First-principles data

Crystal, Functional, Calculated Eg^dir [eV], Theoretical density [g/cm^3], Decomposition energy ΔEd (compound minus competing phases) [meV atom⁻¹], measured
tetragonal barium carbodiimide, HSE06, 4.02, 4.50, 31, "BaCN2 (orthorhombic, Pn21a or Pnma): density = 3.11 g/cm³ (single crystal, X-ray density, X-ray diffraction)"